Simulation summary

| Formula | Symmetry | Theory | Remark | Formation energy per atom [eV atom⁻¹] | experiment |
|---|---|---|---|---|---|
| Sn₃Ge₃N₈ | Pm | PBE | doubtful: it includes the strain energy of another functional's geometry | 0.20 | - |
| TiMoCo₄ | F4̄3m | PET-OMat-S (machine-learned potential) | - | -0.12 | - |
| BaSrHfGeO₆ | F4̄3m | SCAN | - | -3.14 | - |
| ZrNb₂MoN₄ | P3m1 | PET-OMat-S (machine-learned potential) | - | -0.90 | - |
| BaTaS₃ | P6₃/mmc | PBE | doubtful: it includes the strain energy of another functional's geometry | -1.56 | - |
| Ti₃Mo₃C₅ | Cm | LDA | - | -0.62 | - |
| SbGaAl₆N₈ | Pm | PET-OMAD-S (machine-learned potential) | - | -1.00 | - |
| W₃NbS₈ | P6̄m2 | PBE+D3(BJ) | - | -1.01 | - |
| rock-salt BaS | Fm-3m | vdW-DF-cx | - | -2.42 | formation enthalpy -110 kcal/mol, or -2.39 eV/atom (298 K) |
| NbPtS₄ | P2/m | MACE-MPA-0 (machine-learned potential) | doubtful: it includes the strain energy of another functional's geometry | -0.53 | - |
| Fe₂RhPtB₄ | Pm | PBEsol | - | -0.27 | - |
| TaWTe₄ | P6̄m2 | PBEsol | doubtful: it includes the strain energy of another functional's geometry | -0.17 | - |